Simulation summary

crystal; space group; system; method; result
trigonal titania; #154; -; PET-OMAD-S+D3(BJ) (machine-learned potential); minimum optical phonon frequency ω_min at the Γ point (imaginary modes negative) 30.47 cm-1
WMoS4; P-6m2; +1.2% uniaxial strain along [0001]; PBE+D3(BJ); "minimum optical phonon frequency ω_min at the Γ point (imaginary modes negative) 30.03 cm-1; direction-averaged optical dielectric constant 11.92"